Q: What does PET-OMat-S (machine-learned potential) give for GaAl2As2P [No. 8] (remark: without LO-TO splitting)?
A: The top zone-centre optical mode is 407 cm⁻¹.

Task: estimate the HSE06 result for Mg6HfO8 [No. 225] (remark: without LO-TO splitting).
Answer: top zone-centre optical mode 706 cm⁻¹

Q: What does PBEsol give for PtCu2 [No. 63] (remark: without LO-TO splitting)?
A: The top zone-centre optical mode is 233 cm⁻¹.

Q: What does PBEsol give for GaAl4SbAs4 [No. 44] (at 6 GPa) (remark: without LO-TO splitting)?
A: The top zone-centre optical mode is 394 cm⁻¹.

Task: estimate the PBEsol result for TiCu5 [No. 65] (remark: without LO-TO splitting).
Answer: top zone-centre optical mode 265 cm⁻¹

Task: estimate the MACE-MPA-0 (machine-learned potential) result for Eu2FeH6 [No. 225] (biaxial ε_∥ = +0.5%, (001) plane) (remark: without LO-TO splitting).
Answer: top zone-centre optical mode 1610 cm⁻¹

Q: What does r2SCAN give for τ-manganese aluminum (under uniaxial strain of +0.5% in the [100] direction) (remark: without LO-TO splitting)?
A: The top zone-centre optical mode is 326 cm⁻¹.

Task: estimate the PET-MAD-S 1.6 (machine-learned potential) result for BaZnGaSi2 [I-4m2] (remark: without LO-TO splitting).
Answer: top zone-centre optical mode 344 cm⁻¹